First-principles data

At the ωB97M-V//ωB97X-D3(BJ) level, gaseous BH2(NEtMe) (name: (ethylmethylamino)borane) shows an energy of the optimised cation relative to the vertically ionised molecule of -0.38 eV. At the rev-vdW-DF2 level, COOH* → CO2* + H* on Ir(111) (remark: this method missed its lab check) shows an activation energy from the adsorbed reactant of 1.01 eV. According to transition-state theory on rev-vdW-DF2//r2SCAN+rVV10, the reaction C6H11O* + H* → C6H12O at a full inhibitor layer of 3-hexyne (bound by hexyne + H* → C6H11*; 3.0 per nm²) on hydroxylated monoclinic ZrO2(-111) facet bearing 4.5 bridging OH groups per square nanometer (1.33 nm² cell) (remark: r2SCAN+rVV10 missed its lab check on layers' densities and losses) has an Arrhenius activation energy of the forward reaction at 250 °C of 1.02 eV, a lg(k_forward/s⁻¹) at 250 °C of 3.6, a log k_b (base 10, backward reaction, s⁻¹) at 250 °C of 12.5, a k_B T² d ln k_des/dT for the gaseous product at 250 °C of 0.92 eV and a log10[k_des(product) (s⁻¹)] at 250 °C of 9.6. According to PBE0-D3(BJ)/SMD//B3LYP-D4, the aqueous oxidation of the Ge-Si bond of GeF3-SiH3 (a cluster model of SiGe) by H2O2 (3 further explicit waters, etchant at 1 mol/L, multistep oxidation) (remark: this method missed its lab check; another path, with a much lower barrier, may be taken instead; ωB97M-V's barriers for Ge and SiGe are far above those from measured etch rates) has a Gibbs free energy barrier at 25 °C (largest rise from the reactants or any preceding minimum) of 43.6 kJ/mol and a common logarithm of the transition-state theory (TST) rate per bond per second in 1 molar etchant at 25 °C of 5.2. According to HSE06, gadolinium at the silicon position (GdSi) in zinc-blende Ge0.5Si0.5 in #216 has a r_min(Gd–Ge), charge state q = +1 of 2.71 Å, a Gd off-site displacement, q = +1 of 1.09 Å, a r_min(Gd–Ge), charge state q = 0 of 2.72 Å, a Gd off-site displacement, q = 0 of 1.06 Å, a r_min(Gd–Ge), charge state q = -1 of 2.76 Å and a Gd off-site displacement, q = -1 of 1.08 Å. At the r2SCAN+rVV10//rev-vdW-DF2 level, O2* → 2 O* on W(110) (remark: the same calculation in rev-vdW-DF2 missed its lab check; it probably has a faster way to split; the saddle is mainly another motion than the bond's breaking) shows an activation energy from the adsorbed reactant of 0.09 eV and a transition-state energy referenced to the vapour-phase reactant of -1.32 eV. According to transition-state theory on ωB97M(2)//PBE0-D3(BJ), the gas-phase reaction MoH(NMe2)3 → Mo(NMe2)2 + HNMe2 (remark: not checked against measurements; the saddle lies below the separated products; a ground state's spin is unsure; the products need a change of spin) has a lg(k∞/s⁻¹) at T = 200 °C of -5.6, a lg(k∞/s⁻¹) at T = 300 °C of -2.3 and a lg(k∞/s⁻¹) at T = 400 °C of -0.1. According to ωB97M-V//r2SCAN+rVV10, the reaction N-H* + Hf(OiPr)4 → N-Hf(OiPr)3* + iPrOH (Hf(OiPr)4 = tetraisopropoxohafnium) at a full inhibitor layer of acetic acid (bound by AcOH + NH2* → C2H3O2* + NH3; 4.3 per nm²) on a-Si3N4 with 4.3 NH2/nm² and 4.3 NH/nm² (1.16 nm² cell) (remark: not checked against measurements; its edge-sharing tetrahedra may be unusually reactive; one patch of a glass that a learned potential made; the slab has a lower form) has an apparent activation energy relative to the separated reactants of 0.35 eV, a change in transition-state energy due to the inhibitor (inhibited − uninhibited, most favorable site on each) of 1.57 eV, an energy change of reaction from isolated reactants to adsorbed products of -0.21 eV and a ΔE_r for non-interacting reactants going to non-interacting products of 0.00 eV.